Calculated properties

When GdMg₁₁FeSi₁₁O₃₆ in Pm, monoclinic is calculated with HSEsol, the E_f is -2.78 eV per atom. When RhV₃S₄ in C2/m, monoclinic is calculated with DFT (r2SCAN), the E_f is -1.02 eV per atom. We ran r2SCAN+U on Cu₂Ti₅O₁₁ in P1̄, triclinic (non-spin-polarized) and found that its E_f is -2.77 eV per atom. When Hf3Pd3Sb4 in I-43d is calculated with DFT (r2SCAN), the E_f is -0.63 eV per atom. When Li₇Hf₁₄N₁₈ in C2/m, monoclinic is calculated with DFT (r2SCAN), the E_f is -1.56 eV per atom. When Ba₂CaB₂N₄ in Cmmm, orthorhombic is calculated with r2SCAN+rVV10, the E_f is -1.32 eV per atom. When Ba2CaSnTe4 in Ama2 is calculated with hybrid DFT (HSE06), the E_f is -1.52 eV per atom. When SrVN₂ in P4/nmm, tetragonal is calculated with r2SCAN+rVV10, the E_f is -1.32 eV per atom. When Pt3CuAg2 in P-3m1 is calculated with DFT (r2SCAN), the E_f is -0.11 eV per atom. We ran DFT (r2SCAN) on FeNiB in Fmmm, orthorhombic and found that its E_f is -0.21 eV per atom. We ran r2SCANh on Pt₃₁GeS₃₂ in Cm, monoclinic and found that its E_f is -0.56 eV per atom. When Li4CdGe2Te2Se5 in Cc is calculated with r2SCAN+rVV10, the E_f is -0.80 eV per atom. We ran DFT (r2SCAN) on Fe₂Pd₂Pt in P4/m, tetragonal and found that its E_f is -0.20 eV per atom. We ran DFT (r2SCAN) on Na₂Zn₃Sn₂S₈ in P4̄, tetragonal and found that its E_f is -0.84 eV per atom. When Li₄Ho₃ScTe₈ in R3̄m, rhombohedral is calculated with r2SCAN+rVV10, the E_f is -1.48 eV per atom. When Sc₃Al₂N₂ in R3̄m, rhombohedral is calculated with DFT (r2SCAN), the E_f is -1.30 eV per atom.